| crystal | symmetry | functional | atomic volume [Å³/atom] |
|---|---|---|---|
| ordered SnS$_{0.2}$Te$_{0.8}$ | C2/m | rSCAN | 30.6 |